First-principles data

rocksalt ZrN, C dopant on a N site (C_N), 1/16 substitution; PBEsol (remark: doubtful); energy of substitution 1.72 eV
AgCu2AuSn2 (I4mm), (100) surface, 6.2 Å film; PBE+D3(BJ) (remark: doubtful: it includes the strain energy of another functional's geometry); γ_surf 1.22 J/m2
InGaZnO₄ (R3m, #160), (112̄0) facet, 6.6 Å thick layer; r2SCAN; electron affinity (EA) 4.40 eV
MgZn₃ (P6₃/mmc, #194); PBE; mean atomic volume 16.3 Å^3/atom